First-principles data

an extra In atom in amorphous Ta2O5 (charge +2, Fermi level at mid-gap, mean over cells' lowest sites) was studied in HSE06 on r2SCAN geometries (remark: not checked against measurements; a learned potential made the glass), where its E_sol vs. isolated In atom equals -2.95 eV.
One HCl molecule in amorphous sp²-bonded BN (at one cell's lowest site, centred 3.07 Å from the nearest atom of the undisturbed glass, closest contact H to N 1.77 Å) was studied in PBE0-D3(BJ) on r2SCAN+rVV10 geometries (remark: not checked against measurements; the glass is a bond-switching model; for the intact gas, which may also react with the glass), where its E_sol (vs. free gas, < 0 if bound) equals -0.52 eV.
The F–vacancy complex in cubic Ir (iridium) (Fm3̄m) (F adjacent to 9 Ir, relative to the vacancy-free host and F₂ gas) was studied in r²SCAN (remark: not checked against measurements), where its heat of solution without zero-point correction equals 1.73 eV and its solution energy E_sol including zero-point energy equals 1.73 eV.
One HCl molecule in hydrogenated amorphous silicon carbonitride (a-SiCN:H, 21 at.% H, Si₄₆N₃₂C₂₆H₂₈ cell) (most favorable site in one cell, center to nearest glass atom 2.33 Å before insertion, shortest contact after insertion 1.31 Å for H–H) was studied in r2SCAN+rVV10 (remark: not checked against measurements; the glass is a bond-switching model; for the intact gas, which may also react with the glass), where its E_sol (vs. free gas, < 0 if bound) equals -0.25 eV and its solution-energy zero-point correction ΔE_ZPE equals 0.04 eV.
interstitial Ru in amorphous Hf₄₁Si₁₁N₄₈ (relaxed from the largest voids, site-averaged) was studied in r²SCAN (remark: not checked against measurements; a learned potential made the glass), where its insertion energy relative to bulk Ru equals -0.18 eV.
Ge dissolved interstitially in low-k organosilicate glass (SiCOH) with two CH3 groups for every three Si (charge state +1, EF at midgap, averaged over the lowest-energy site of each cell) was studied in DD-PBE0 on r2SCAN geometries (remark: not checked against measurements; the glass is a bond-switching model), where its E_sol vs. isolated Ge atom equals -0.84 eV.
interstitial La in amorphous Si₂N₂O (charge state +1, EF at midgap, averaged over the lowest-energy site of each cell) was studied in DD-PBE0 on r2SCAN geometries (remark: not checked against measurements; a learned potential made the glass; the guest binds to a flaw of the glass in some cells; the glass settled further in some cells), where its E_sol vs. isolated La atom equals -6.72 eV.
One N2 molecule in amorphous Al2SiO5 (at one cell's lowest site, centred 2.39 Å from the nearest atom of the undisturbed glass, closest contact N to Al 2.24 Å) was studied in r2SCAN on r2SCAN+rVV10 geometries (remark: not checked against measurements; a learned potential made the glass; bonds of the glass change), where its E_sol (vs. free gas, < 0 if bound) equals 0.40 eV.